DFT results

PBEsol run on Hf3Zr2Ge3 in #193, Ti_Zr, substituted fraction x = 1/8 finished: density of states within about 0.4 eV of the Fermi energy = 0.515 states/eV per atom
rMS-RPBEl run on Ti3Pd2 in #123 finished: density of states within about 0.2 eV of the Fermi energy = 0.975 states/eV per atom, near-EF spin polarization = 8.20 %, highest spin magnetic moment among all atomic sites = 0.565 μ_B
M08-SO run on KLiNb2O6 in R3 finished: calculated band gap = 8.85 eV
r2SCAN+SOC run on Ti4AuIn3 in P4/mmm, Zn substituting for In (site 2 of 2), 1 in 12 finished: density of states within about 0.4 eV of the Fermi energy = 0.877 states/eV per atom